Computed values

## Al₂SeSTe (space group Cc)
B1WC results
excess enthalpy over a mechanical mixture of I41md Al₂Se₂Te and I41md Al₂S₂Te: 0.473 meV per atom